DFT results

With r2SCAN meta-GGA, we obtain for Re2Ni3Ir4 in P4/mmm a formation energy per atom of -0.11 eV atom⁻¹.
With DFT (PBE), we obtain for Na4VO4Cl in I-4 a formation energy per atom of -2.06 eV atom⁻¹.
With r2SCAN meta-GGA, we obtain for Pu3Ga4Al5 in P4/mmm a formation energy per atom of -0.41 eV atom⁻¹.
With r2SCAN meta-GGA, we obtain for EuWO4Cl in P-1 a formation energy per atom of -2.59 eV atom⁻¹.
Calculations on rock-salt HgTe in Fm-3m with r2SCAN meta-GGA yield a formation energy per atom of -0.05 eV atom⁻¹. Experiment gives HgTe (cubic, F-43m) a formation enthalpy of -32.2 kJ/mol (298 K).
With r2SCAN+rVV10, we obtain for ReClF4 in Cm a formation energy per atom of -1.98 eV atom⁻¹.
Calculations on CsHgIrF6 in Imma with r2SCAN meta-GGA yield a formation energy per atom of -1.93 eV atom⁻¹.
With r2SCAN meta-GGA, we obtain for rubidium orthovanadate in Cc a formation energy per atom of -2.31 eV atom⁻¹.